Computed values

Hf1 K2 Li2 S4 (space group C2/m, #12), at the lattice parameters of K2Li2HfSe4 / HSE06 / theoretical VBM–CBM gap: 2.69 eV
Hf1 Si3 Ti2 (space group C2/c, #15) / PET-OMat-S (machine-learned potential) (remark: without LO-TO splitting) / highest-frequency Γ mode without LO–TO splitting: 450 cm-1
In3Al4As4Bi3 (space group R3m) / BEEF-vdW (remark: doubtful: it includes the strain energy of another functional's geometry) / ΔH_f: -0.10 eV per atom
O5 Sc2 Sr3 Te1 (space group P4/mmm, #123) / r2SCAN / theoretical direct band gap: 2.925 eV
C10H4As2S2 (space group P21/c) / r²SCAN+D3(BJ) / N(E) within ~0.4 eV of E_F: 0.100 states/eV per atom
AuNCO (space group R-3) / rev-vdW-DF2 (remark: doubtful) / orientationally averaged effective hole mass (harmonic average): 4.216 mₑ
Ta5Rh4Co (space group P4/mmm) / PET-OMat-S (machine-learned potential) / ΔH_f: -0.40 eV per atom
B2 In4 P5 Sb1 (space group P3m1, #156), at the lattice parameters of Ga4B2P5Sb / PBEsol / theoretical VBM–CBM gap: 0.00 eV